Simulation summary

| Compound | Space group | Case | Method | Result |
|---|---|---|---|---|
| Rh2Pt7 | Fmmm | - | r²SCAN | bulk modulus B 274 GPa |
| CaTiS3 (calcium titanium sulfide) | Pm-3m | - | r2SCAN+rVV10 | calculated energy gap 0.0 eV |
| PtNi6AgAl8 | Cmmm | - | PET-OMat-S (machine-learned potential) | lowest optical phonon frequency at Γ (imaginary shown as negative) 44.27 cm^-1 |
| Co3PdPt2 | Amm2 | spins alternating (110) planes | GGA-PBEsol | atomic volume 13 Å3/atom |